When Ca3O9Si2Sn (P2_1/c, #14) is calculated with HSE06, the calculated band gap is 5.48 eV.